Calculated properties

According to r2SCAN, NaMgCuF6 in P312 has an average volume per atom of 12.2 Å³ per atom.